Simulation summary

Task: estimate the r²SCAN+rVV10 result for AgCs₂I₅ (Fmmm, #69).
Answer: me*[010] 0.15 m_e and effective mass of electrons along the crystallographic c axis 18 m_e

Q: What does r²SCAN+rVV10 give for MgHgSe2 (Pmn21)?
A: The me* along a is 0.10 m_e, the me*[010] is 0.14 m_e and the effective mass of electrons along the crystallographic c axis is 0.16 m_e.